Simulation summary

Formula, Space group, System, Functional, Remark, Result, measured
Mg2AuIn, No. 123, -, GGA-PBEsol, -, mean density of states in a window of roughly ±0.2 eV centred on EF 0.327 states/eV per atom; Fermi velocity averaged over the Fermi surface 12.02 10⁵ m/s; Voigt–Reuss–Hill shear modulus 18.81 GPa; polycrystalline Young's modulus (Hill) 51.62 GPa; elastic constant C11 106.1 GPa; elastic constant C12 29.53 GPa, -
ramsdellite TiO2, -, "+2.4% biaxial strain in the (100) plane, other dimensions held", DD-RSH-CAM, -, theoretical bandgap 5.1 eV, unstrained TiO2 (phase not stated): band gap = 3.2 eV (bulk)
Sr2BiSbO6, No. 148, -, GW (G0W0@PBEsol), -, theoretical bandgap 3.5 eV, -
Li2RuIn, F-43m, -, SevenNet-l3i5 (machine-learned potential), -, Voigt–Reuss–Hill shear modulus 19.41 GPa; polycrystalline Young's modulus (Hill) 54.09 GPa; elastic constant C11 94.99 GPa; elastic constant C12 78.89 GPa; elastic constant C44 34.51 GPa; Poisson's ratio νH in the Hill approximation 0.393, -
HfAuCu, No. 129, -, optB86b-vdW, -, formation energy -0.3 eV/atom, -
NaZn2AlSe3S, No. 8, -, GGA-PBEsol, doubtful, mh* (harmonic average over directions) 0.408 m_e, -
MgWSe4, C2/c, -, TASK, -, theoretical minimum direct band gap 0.604 eV, -
In2SnGeAs2, No. 1, -, r²SCAN, -, mean density of states in a window of roughly ±0.2 eV centred on EF 0.119 states/eV per atom, -